Calculated properties

aqueous cleavage of the Sn-O bond of Sn(CH3)2(OH)-OSn(OH)2CH3 (a cluster model of a tin-oxo resist) by F⁻, 3 added explicit waters, c(etchant) = 1 mol/L, via initial addition of the new group to the metal; r2SCAN-D4/SMD//B3LYP-D4 (remark: this method missed its lab check; includes the metal's uptake of water; the metal may hold too few waters; forms with a further bridge, which can be much lower, were left out); Gibbs energy of the reactant complex relative to the separated reactants (25 °C) 0.6 kJ/mol; Gibbs energy of the first transition state relative to the separated reactants (Sn-F forms and Sn-O breaks, 25 °C) 9.3 kJ/mol; Gibbs energy of the intermediate relative to the separated reactants (with the bond whole and a new group other than water on the metal, 25 °C) -16.3 kJ/mol; Gibbs energy of the product complex relative to the separated reactants (25 °C) -1.4 kJ/mol
polar Pca2₁ Hf0.25Zr0.75O2 containing Mg on 3.12% of cation sites together with compensating O-site vacancies on 1.56% of O sites, 0 GPa, Zr24Hf7MgO63 quasirandom supercell, single configuration, single domain, 1-axis on the long axis, 3-axis on the polarization vector as defined from cubic fluorite; r2SCAN+rVV10 (remark: not checked against measurements); elastic constant C11 364 GPa; elastic constant C22 382 GPa; elastic constant C33 381 GPa; elastic constant C23 126 GPa; elastic constant C13 110 GPa; elastic constant C12 142 GPa
homogeneous gas-phase silylation step SnCl4 + Si2Cl6 → Sn(SiCl3)Cl3 + SiCl4; ωB97M-V//ωB97X-D3(BJ); Eckart tunneling factor at the highest transition state (100 °C) 1; Eckart tunneling factor at the highest transition state (200 °C) 1; Eckart tunneling factor at the highest transition state (300 °C) 1; Eckart tunneling factor at the highest transition state (400 °C) 1
AlN(10-10), with one NH2 on each top Al and one H on each top N, band of the antisymmetric N-H stretch of weakly hydrogen-bonded NH2 bonded to Al (2 modes per cell) at the reacting site before the step N-H* + N-Hf(NH2)3* → (N)2Hf(NH2)2* + NH3 (earlier: HfCl4 binds at N-H and loses Cl as HCl, then NH3 replaces the grafted group's Cl with NH2, releasing HCl (three times)), 0.9 nm² cell; r2SCAN+rVV10; harmonic wavenumber of the band's lowest mode 3556 cm-1; harmonic wavenumber of the band's highest mode 3576 cm-1
amorphous In-Zn oxide (In:Zn = 2:1), In atom (bonded to 6 O at 2.09 to 2.26 Å), defect-free, quenched sample 6; HSE06 on r2SCAN geometries (remark: such values missed their lab check, which had only other elements; a learned potential made the glass); quadrupole coupling C_Q of ¹¹⁵In 201 MHz
HfB2 (hafnium diboride) (P6/mmm), decohesion between adjacent (10-10) planes, AlB2-type, cleaved between atomic layers 0.91 Å apart to give Hf- and B-terminated surfaces; r2SCAN (remark: r2SCAN probably overstates the clean faces' magnetism); traction (at a rigid opening of 0.15 Å) 32.3 GPa; traction (at a rigid opening of 0.3 Å) 49.8 GPa; traction (at a rigid opening of 0.45 Å) 57.5 GPa; traction (at a rigid opening of 0.56 Å) 58.9 GPa; traction (at a rigid opening of 0.6 Å) 58.7 GPa; traction (at a rigid opening of 0.8 Å) 54.3 GPa
insertion reaction SiH(CH3)3 + GeH2 → CH3Si(CH3)2GeH3 in the gas phase; ωB97X-D3(BJ); activation entropy at 298 K and 1 bar (from separated reactants, singlet path) -145.9 J/(mol K); zero-point contribution to the activation enthalpy (from separated reactants, singlet path) 7.3 kJ/mol
the reaction Ru(Me-amd)2(CO)2* → Ru(Me-amd)(CO)2* + Me-amd* on Ru(10-15) precovered with 17.7 Si per nm², 1.69 nm² cell, Me-amd: N,N'-dimethylacetamidinate; rev-vdW-DF2 (remark: this method missed its lab check on clean surfaces' barriers; the surface itself rearranges; the layer rearranges into a lower form than its reference; the layer is metastable; DFT didn't follow the whole path); reverse activation barrier from the separately adsorbed products 3.01 eV
N on Si's site with added H near the interface of Si4O5N2 on Si(001), 2.1 Å into the Si from interface 1; r2SCAN (remark: one site in one model; one charge is only metastable; the passivant doesn't stay bonded at the defect; the defect moves or rebonds away from this site; includes a wider rearrangement of the stack; its rebonding leaves an atom further out short of a bond; its depth differs with its charge; the same calculation in HSE06 missed its lab check); transition level above valence band of Si (0/-1) 2.24 eV
Si (silicon) (Fd-3m), periodically ordered alloy containing 1 Te_Si per 16 Si lattice sites, charge-neutral Si15Te cell with R3m symmetry, sheared on the (111) plane in the [11-2] direction, remaining stresses relaxed to zero; r2SCAN (remark: the cell distorts with no load, and only one orientation of that was followed; a metastable form, as the cell has a lower one with no load); distance between the Si-Si neighbours that the load stretches most (at 0% shear strain) 2.357 Å; distance between the Si-Si neighbours that the load stretches most (at 1.4% shear strain) 2.361 Å; distance between the Si-Si neighbours that the load stretches most (at 3.5% shear strain) 2.367 Å; distance between the Si-Si neighbours that the load stretches most (at 7% shear strain) 2.376 Å; distance between the Si-Si neighbours that the load stretches most (at 8.8% shear strain) 2.381 Å; distance between the Si-Si neighbours that the load stretches most (at 9.6% shear strain) 2.383 Å
β-Si3N4 (0001) with surface densities of 6.0 nm⁻² for NH2 and 6.0 nm⁻² for NH, Ta atom (in a molecule with no bond to the surface; bonded to 5 N) of intact adsorbed Ta(NMe2)5, areal coverage of 0.67 per square nanometer; r2SCAN ΔSCF on r2SCAN+rVV10 geometries (remark: its lab check passed, but had no case like this; its calibration, in a metal, may not carry over; less sure for a transition metal in a compound); core-level Ta 4f7/2 binding energy (from the vacuum level of the adsorbate-free surface, calibrated to one measured line) 28.63 eV
Cl:Si0.5Ge0.5(100)-(2×1) with both atoms of every dimer singly Cl-terminated, F atom (bonded to Si of the surface; one of 3 alike) of reacted ClF3 (split into Cl (on Si) and 3 × F (on Si)), areal coverage of 0.82 per square nanometer; r2SCAN on r2SCAN+rVV10 geometries (remark: one random arrangement of the alloy; other products may be lower); Bader charge of F (ground state) -0.85 e; Bader charge of F (with the core hole, counting its charge) -0.05 e; adsorbate's gain of Bader electrons with the core hole (which overstates the charge transfer) 0.17; range of the initial-state F 1s shifts over the like atoms (highest less lowest) 0.37 eV